{"formula": "AuCuSb2", "sg": "Amm2", "xc": "r2SCAN+SOC", "volume [Å³ per atom]": 23.1}
{"formula": "Ba3SrN4I2", "sg": "P1", "xc": "r2SCAN", "volume [Å³ per atom]": 26.3}
{"formula": "rhombohedral LaHF2", "sg": "R3m, #160", "xc": "r2SCAN+D3(BJ)", "volume [Å³ per atom]": 12.8}
{"formula": "orthorhombic francium palladium sulfide (FrPdS2)", "sg": "Cmcm, #63", "xc": "PET-MAD-S 1.6 (machine-learned potential)", "remark": "doubtful: it relaxed to a cell whose proportions differ from the given one's by over 8%", "volume [Å³ per atom]": 36.2}
{"formula": "rhombohedral Sc-Cu compound Sc4Cu3", "sg": "R-3m, #166", "xc": "SevenNet-l3i5 (machine-learned potential)", "volume [Å³ per atom]": 19.3}
{"formula": "cubic silver copper antimonide (AgCuSb)", "sg": "F-43m, #216", "case": "-3% biaxial strain in the (001) plane", "xc": "LAK", "volume [Å³ per atom]": 20.7}
{"formula": "kesterite CdAg2SnS4", "xc": "PET-OMat-S (machine-learned potential)", "volume [Å³ per atom]": 25.2}
{"formula": "Sr2Au", "sg": "I4/mmm", "xc": "r2SCAN", "volume [Å³ per atom]": 35.9}